Simulation summary

At the r²SCAN+rVV10 level, one Ar atom in amorphous phase of TiSi2O6 (at one cell's bottleneck, in a ring of 3 Ti, 3 Si and 6 O atoms, centred 2.11 Å from the nearest atom of the undisturbed glass, closest contact Ar to O 2.64 Å, at the transition state) (remark: a learned potential made the glass) shows a net atomic charge on Ar (Bader) of -0.02 e, a maximum displacement magnitude among the glass matrix atoms of 0.59 Å and a glass strain energy of 0.64 eV.